Computed values

PBE gives neutral C in an interstitial position (C<sub>i</sub>) in Ge-IV (32-atom supercell, elemental reference states) (remark: doubtful: it includes the strain energy of another functional's geometry) a formation energy E<sub>f</sub> of 3.24 eV. As measured, bulk CdS (P63mc) has a band gap of 2.4 eV (bulk). PBE0@PBE predicts that the (11-20) surface of wurtzite CdS [P63mc] (6.3 Å film) has a computed E<sub>g</sub> of 3.60 eV. HSE06@PBE predicts that a two-dimensional (2D) nanosheet of 14H-CdI<sub>2</sub> (1L) has an ionization potential of 6.85 eV. PBEsol gives ordered ZnSe<sub>0.5</sub>Te<sub>0.5</sub> [P3m1] an electron effective mass m* of 0.09 m_0. HSE06 predicts that a two-dimensional (2D) nanosheet of In<sub>2</sub>S<sub>3</sub> has a computed E<sub>g</sub> of 1.89 eV. r²SCAN predicts that GeSe<sub>2</sub>O<sub>6</sub> [P2<sub>1</sub>/c] has a volume per atom of 14.2 Å³ per atom. PBE predicts that the (100) facet of CdSiO<sub>3</sub> [C2/m] (d<sub>slab</sub> = 13.5 Å) has a surface formation energy of 0.08 J/m². When Cs2O (R-3m) is measured, the band gap is 2.1 eV (n-type, approximate). HSEsol predicts that the (001) facet of Cs<sub>2</sub>O [Pnnm] (d<sub>slab</sub> = 6.3 Å) has a computed E<sub>g</sub> of 1.08 eV.